First-principles data

crystal & functional & remark & height of the Al atom above the sheet's outer atomic plane (charge +1) [Å] & Bader charge of the Al atom (charge +1) [e] & net spin moment (charge -1) [μB] & distance from the Al atom to its nearest neighbour, Se (charge -1) [Å] & height of the Al atom above the sheet's outer atomic plane (charge -1) [Å] & Bader charge of the Al atom (charge -1) [e] \\
\hline
Al adatom on a freestanding InSe monolayer & DFT-HSE06 & the same atoms are lower as another defect; such sites, shapes and spins missed their lab check & 1.87 & 0.79 & 0.0 & 2.60 & 1.92 & 0.79 \\